Simulation summary

## HfZn2Ga in P4/mmm
DFT-r2SCAN results
electrons per atom (filled shells, Ga 4p): 2.8
band centre from the Fermi level (filled shells, Ga 4p): -3.32 eV

## Ni3Au2Ga8 in Cmmm
DFT-r2SCAN results
interband ε2 (0.5 eV): 76
interband ε2 (0.75 eV): 55
interband ε2 (1 eV): 37
interband ε2 (1.25 eV): 27
interband ε2 (1.5 eV): 25
interband ε2 (2 eV): 21

## niobium(III) oxide (Nb2O3) in R-3
DFT-r2SCAN results
hole mass (in the ab plane): 0.97 m_e
hole mass (along c): 1.4 m_e

## Sc3Sb2Te in P63/mmc
r²SCAN+rVV10 results
mean interband ε2 from 800 to 2500 nm: 16